ZnBe2Pt2S5 (Imm2)
functional: HSEsol
E_form: -0.9 eV atom⁻¹